Simulation summary

At the r²SCAN+U+rVV10 level, Pb<sub>2</sub>MnO<sub>3</sub> (Pmmn) shows a shear modulus of 18 GPa and an elastic modulus (E) of 47 GPa.
At the r²SCAN+U level, Ti<sub>5</sub>V<sub>14</sub>O<sub>24</sub> (P-3m1) shows a shear modulus of 71 GPa and an elastic modulus (E) of 188 GPa.
According to r²SCAN+U, CuMgO2 (C2/m) has a shear modulus of 84 GPa and an elastic modulus (E) of 213 GPa.
According to r²SCAN+U, CuTiO<sub>3</sub> (P1) has a shear modulus of 93 GPa and an elastic modulus (E) of 241 GPa.
At the r²SCAN+rVV10 level, Zn<sub>9</sub>Be<sub>2</sub>Mn<sub>2</sub>As<sub>2</sub>Te<sub>10</sub> (P3m1) shows a shear modulus of 26 GPa and an elastic modulus (E) of 67 GPa.
According to r2SCAN, Mn<sub>2</sub>AuGa (I4/mmm) has a shear modulus of 40 GPa and an elastic modulus (E) of 106 GPa.
According to r2SCAN, Co<sub>5</sub>AlSi<sub>2</sub> (Pbam) has a shear modulus of 107 GPa and an elastic modulus (E) of 275 GPa.
According to r2SCAN, TiMo<sub>3</sub>B<sub>8</sub> (R3m) has a shear modulus of 224 GPa and an elastic modulus (E) of 538 GPa.
At the r2SCAN level, Y<sub>2</sub>IrGe<sub>2</sub> (C2/m) shows a shear modulus of 58 GPa and an elastic modulus (E) of 148 GPa.
According to r2SCAN, Ti<sub>2</sub>MoMn (Fm-3m) has a shear modulus of 64 GPa and an elastic modulus (E) of 166 GPa.
According to r2SCAN, Na<sub>2</sub>LiMnAs<sub>2</sub> (Ibam) has a shear modulus of 20 GPa and an elastic modulus (E) of 51 GPa.
According to r2SCAN, Be<sub>3</sub>SiB<sub>2</sub> (R-3m) has a shear modulus of 139 GPa and an elastic modulus (E) of 317 GPa.
According to r2SCAN, FeCoSi<sub>4</sub> (P4/mmm) (treated as non-magnetic) has a shear modulus of 57.3 GPa and an elastic modulus (E) of 156 GPa.
At the r2SCAN level, bcc Fe (Im-3m) shows a shear modulus of 67 GPa and an elastic modulus (E) of 177 GPa. As measured, it has a shear modulus of 81.6 GPa (293 K, soft) and a Young's modulus of 210 GPa (welded).
According to r2SCAN, LiMn<sub>2</sub>Ga (F-43m) has a shear modulus of 52 GPa and an elastic modulus (E) of 124 GPa.
At the PBEsol level, CsRb<sub>5</sub>Te<sub>3</sub> (Pnma) shows a shear modulus of 5 GPa and an elastic modulus (E) of 13 GPa.
At the r2SCAN level, MgGaAl<sub>2</sub>ZrN<sub>5</sub> (R3m) shows a shear modulus of 108 GPa and an elastic modulus (E) of 273 GPa.
According to r2SCAN, α-NbO<sub>2</sub> has a shear modulus of 91 GPa and an elastic modulus (E) of 242 GPa. As measured, NbO2 (I41/a) has a shear modulus of 97.7 GPa (tetragonal, 298 K, Hill average from single-crystal constants, ultrasonic pulse).
At the r2SCAN level, Mg<sub>2</sub>Os<sub>2</sub>O<sub>7</sub> (I4<sub>1</sub>22) shows a shear modulus of 89 GPa and an elastic modulus (E) of 226 GPa.
At the r2SCAN level, SrSn2Bi2As2 (R-3m) shows a shear modulus of 24 GPa and an elastic modulus (E) of 57 GPa.
According to r2SCAN, Li<sub>6</sub>Mn<sub>2</sub>ON<sub>2</sub>S (P-1) has a shear modulus of 37 GPa and an elastic modulus (E) of 91 GPa.
According to PBEsol, VMo<sub>2</sub>MnB<sub>8</sub> (R3m) has a shear modulus of 224 GPa and an elastic modulus (E) of 538 GPa.
According to r2SCAN, HfCo<sub>3</sub>B<sub>2</sub> (R-3m) has a shear modulus of 161 GPa and an elastic modulus (E) of 403 GPa.
According to r2SCAN, Ti4Ta2C5 (C2/m) has a shear modulus of 171 GPa and an elastic modulus (E) of 411 GPa.
According to r²SCAN+U, CaSmNiFeO<sub>6</sub> (P2<sub>1</sub>) has a shear modulus of 81 GPa and an elastic modulus (E) of 209 GPa.
At the r2SCAN level, Y<sub>2</sub>RhSb (Pnma) shows a shear modulus of 31 GPa and an elastic modulus (E) of 80 GPa.
At the r2SCAN level, ZrSbN<sub>3</sub> (R3c) shows a shear modulus of 93.5 GPa and an elastic modulus (E) of 241 GPa.
At the r²SCAN+U+rVV10 level, Ni4Al2O7 (P-3m1) shows a shear modulus of 74 GPa and an elastic modulus (E) of 187 GPa.
At the r2SCAN level, Y2Be2ZrO7 (C2/c) shows a shear modulus of 74 GPa and an elastic modulus (E) of 191 GPa.
According to r²SCAN+rVV10, Sr<sub>5</sub>Bi<sub>6</sub>NiO<sub>12</sub>Br<sub>6</sub> (Amm2) has a shear modulus of 28 GPa and an elastic modulus (E) of 71 GPa.
At the r²SCAN+rVV10 level, NbIn<sub>3</sub>Sn (R-3m) shows a shear modulus of 51 GPa and an elastic modulus (E) of 123 GPa.
At the r2SCAN level, Mg<sub>2</sub>Ni<sub>6</sub>Ga<sub>5</sub> (Pm-3) shows a shear modulus of 62 GPa and an elastic modulus (E) of 161 GPa.